Relaxed structures from a DFT study of a free-standing 2.29 nm thick (100) film of ZrN (Fm-3m); 10 atomic layers

They can include metastable forms, forms that only their symmetry keeps from distorting, and reference structures, such as a clean host or a free molecule. Many lattices were held, and may come from another functional.

A film (10 N and 10 Zr atoms), relaxed in PBEsol:
20
Lattice="3.2402 0 0 0 3.2402 0 0 0 35.6" pbc="T T F"
N 0 0 7.507
Zr 1.62 1.62 7.676
Zr 0 0 9.845
N 1.62 1.62 9.822
N 0 0 12.126
Zr 1.62 1.62 12.097
Zr 0 0 14.396
N 1.62 1.62 14.369
N 0 0 16.67
Zr 1.62 1.62 16.656
Zr 0 0 18.944
N 1.62 1.62 18.93
N 0 0 21.231
Zr 1.62 1.62 21.204
Zr 0 0 23.503
N 1.62 1.62 23.474
N 0 0 25.778
Zr 1.62 1.62 25.755
Zr 0 0 27.924
N 1.62 1.62 28.093

A film (10 N and 10 Zr atoms), relaxed in r2SCAN:
20
Lattice="3.2402 0 0 0 3.2402 0 0 0 35.6" pbc="T T F"
N 0 0 7.419
Zr 1.62 1.62 7.589
Zr 0 0 9.781
N 1.62 1.62 9.754
Zr 1.62 1.62 12.046
N 0 0 12.081
N 1.62 1.62 14.338
Zr 0 0 14.37
Zr 1.62 1.62 16.642
N 0 0 16.666
N 1.62 1.62 18.934
Zr 0 0 18.958
Zr 1.62 1.62 21.23
N 0 0 21.262
N 1.62 1.62 23.519
Zr 0 0 23.554
N 0 0 25.846
Zr 1.62 1.62 25.819
Zr 0 0 28.011
N 1.62 1.62 28.181
